crystal, case, functional, remark, result
amorphous Ga-Zn oxide (Ga:Zn = 1:1), "Ga atom (bonded to 5 O; to 4 O without the defect; 3.43 Å from the defect) at interstitial H (charge -1; as a hydroxyl; nearest metals Zn at 2.4 Å, Zn at 2.5 Å, Ga at 2.6 Å, Zn at 2.7 Å and Ga at 2.9 Å)", r²SCAN, "such values missed their lab check; a learned potential made the glass; metals trap two of the electrons; the sign means little, as η is near 1", quadrupole coupling C_Q of ⁷¹Ga -8.5 MHz; field-gradient asymmetry η 0.98
In-Ga-O in the amorphous phase (In:Ga at. ratio 1:5), "Ga atom (bonded to 5 O; 3.70 Å from the defect) at an O vacancy (charge 0; the missing O was bonded to 1 In and 2 Ga; nearest metals Ga at 1.6 Å, Ga at 2.1 Å, In at 2.2 Å, Ga at 3.0 Å and Ga at 3.3 Å)", LAK on r2SCAN geometries, such values missed their lab check; a learned potential made the glass, quadrupole coupling C_Q of ⁷¹Ga -9.6 MHz
In-Ga-O in the amorphous phase (In:Ga at. ratio 1:2), "Ga atom (bonded to 5 O; to 4 O without the defect; 3.73 Å from the defect) at an O vacancy (charge +2; the missing O was bonded to 3 Ga; nearest metals Ga at 2.0 Å, Ga at 2.1 Å, Ga at 2.2 Å, In at 3.2 Å and Ga at 3.7 Å)", LAK on r2SCAN geometries, such values missed their lab check; a learned potential made the glass; includes a lasting rearrangement of the glass, quadrupole coupling C_Q of ⁷¹Ga 23.4 MHz
Ga-Zn-O in the amorphous phase (Ga:Zn at. ratio 5:1), "Ga atom (bonded to 4 O; to 5 O without the defect; 2.39 Å from the defect) at an O vacancy (charge 0; the missing O was bonded to 3 Ga; nearest metals Ga at 1.5 Å, Ga at 1.7 Å, Ga at 2.4 Å, Ga at 3.1 Å and Ga at 3.4 Å)", r²SCAN, such values missed their lab check; a learned potential made the glass, quadrupole coupling C_Q of ⁷¹Ga -25.7 MHz; field-gradient asymmetry η 0.85